Calculations on Rb2PdF2I2 (space group Pmm2, #25) with evGW@r2SCAN yield a computed direct band gap of 4.061 eV. With optB88-vdW, we obtain for ZnN6 (space group C2) (remark: doubtful: it includes the strain energy of another functional's geometry) a formation energy per atom of 0.3 eV/atom. Experiment gives ZnN6 (phase not stated) a formation enthalpy of 50.8 kcal/mol. Calculations on ZrRhBi (space group F-43m, #216) with r2SCAN (remark: without LO-TO splitting) yield a highest-frequency Γ mode without LO–TO splitting of 192 cm⁻¹. Calculations on Ca2Al2S2Se3 (space group P-3m1) with MGGAC yield an electron effective mass of 0.28 m_e. Calculations on YHfGa6 (space group P4/mmm, #123) with PBEsol yield a formation energy per atom of -0.5 eV/atom. Calculations on VCrB2 (space group Amm2) with PBEsol yield a mean atomic volume of 8 Å^3/atom. Calculations on ZrSn2SiO8 (space group Cmm2, #35) with r2SCAN yield a bulk modulus B of 229 GPa. Calculations on CsRbPdH4 (space group P-4n2, #118) with SOGGA (remark: doubtful: it includes the strain energy of another functional's geometry) yield a formation energy per atom of -0.3 eV/atom. Calculations on InGa6Sb7 (space group R3m) with PET-OMAD-S (machine-learned potential) yield a G_Hill of 24.23 GPa, a polycrystalline Young's modulus (Hill) of 61.88 GPa, a single-crystal elastic constant C11 of 82.74 GPa, a single-crystal elastic constant C12 of 29.63 GPa, a single-crystal elastic constant C13 of 24.87 GPa and a single-crystal elastic constant C33 of 92.23 GPa. With PET-MAD-S 1.6 (machine-learned potential), we obtain for TiCu2Al3 (space group Pm) a formation energy per atom of -0.2 eV/atom. Calculations on As2OSe2 (space group P21, #4) with SevenNet-0+D3(BJ) (machine-learned potential) yield a mean atomic volume of 21 Å^3/atom. With rev-vdW-DF2, we obtain for B1 niobium(IV) carbide (shear strain of +3.6% between the [110] and [001] directions) a DOS within ~0.2 eV of E_F of 0.372 states/eV per atom, an average Fermi velocity of 7.883 10⁵ m/s, a strain energy E_s of 7.372 meV/atom and a shearing stress (τ) of 5.926 GPa. Calculations on TiCu3 (space group Pm-3m) with TPSS yield a formation energy per atom of 0.1 eV/atom. With PET-OMat-S (machine-learned potential), we obtain for AgCu2SbTe4 (space group I-42m, #121) (pressurized to 2 GPa) (remark: without LO-TO splitting) a highest-frequency Γ mode without LO–TO splitting of 183 cm⁻¹. With AM05, we obtain for SnGe2S6 (space group C2/c, #15) an electron effective mass of 0.44 m_e. With LDA, we obtain for calcium nitride bromide (space group R-3m, #166) a mean atomic volume of 19 Å^3/atom. With r2SCAN+rVV10, we obtain for Pd9AlIn2 (space group Immm, #71) a mean atomic volume of 15 Å^3/atom. Calculations on Nb2CuCS2 (space group P3m1) (-0.5% biaxial strain in the (11-20) plane) with r2SCAN yield an a of 3.352 Å, a c-axis lattice parameter of 8.959 Å, a ρ of 6.172 g cm⁻³, a mean nearest-neighbor separation of 2.219 Å, a minimum distance from Cu to its nearest neighbors of 2.172 Å and a longest Cu–X distance (X = first-shell neighbor) of 2.296 Å. With vdW-DF2, we obtain for NiAu2CuSn2 (space group Immm, #71) (+2.25% uniaxial deformation along [001]) a DOS within ~0.2 eV of E_F of 0.541 states/eV per atom. With PBEsol, we obtain for Rh10SnPb (space group C2/m) (remark: doubtful: it relaxed to a cell whose proportions differ from the given one's by over 8%) a bulk modulus B of 241 GPa. Calculations on Pb4SnTe5 (space group R-3m, #166) (under biaxial strain of -3% in the (0001) plane, other dimensions fixed) with r2SCAN+rVV10 yield a computed band gap of 0.3 eV. In the lab, Pb0.8Sn0.2Te (alloy, Fm-3m) shows a band gap of 0.21 eV (300 K, p-type, electrolyte contact, near-surface region, capacitance-voltage extrapolation). Calculations on MgZnGe2As4 (space group I-4, #82) with HSE06 yield a computed direct band gap of 1.174 eV and a hole conductivity effective mass (directional harmonic mean) of 0.163 m_e. Calculations on lithium azide (space group C2/m, #12) with LDA yield a mean clamped-ion dielectric constant of 2.889 and a zero-frequency electronic refractive index (directional average) of 1.700. Calculations on Zn4SeS2Te (space group I-4, #82) with Stillinger-Weber (force field) yield a mean atomic volume of 23 Å^3/atom. With r2SCAN+SOC, we obtain for HfRu2B2 (space group I4/mmm, #139) (pressurized to 12 GPa) a mean atomic volume of 12 Å^3/atom. With r2SCAN, we obtain for TiNbCu2 (space group P4/mmm, #123) (same cell size and shape as TiNbZn2) (remark: doubtful) a (ρλ)_c of 10.62 10⁻¹⁶ Ω m². Calculations on CaO3 (space group Aea2) (+1.5% biaxial strain in the (001) plane) with PBE0 yield a computed band gap of 5.3 eV. With r2SCAN, we obtain for CaC2-type barium peroxide a lowest Γ-point phonon frequency excluding acoustic modes (imaginary reported as negative) of 169.2 cm⁻¹. Calculations on Zn3HgW2O8 (space group P1, #1) with N12-SX (remark: doubtful: it includes the strain energy of another functional's geometry) yield a mixing energy relative to Zn2WO4 and Hg2WO4 in the C2/c structure of -49.71 meV/atom. With HSE06, we obtain for MnPd7 (space group Fm-3m, #225) (remark: not the ground state; doubtful) a spin polarization near the Fermi level of -71.68 %. Calculations on SrYAl4 (space group F-43m, #216) (biaxially strained by -0.5% in the (110) plane) with HSE06 yield a mean atomic volume of 22 Å^3/atom. With r2SCAN, we obtain for InZn2Sn (space group Fm-3m, #225) a formation energy per atom of 0.2 eV/atom.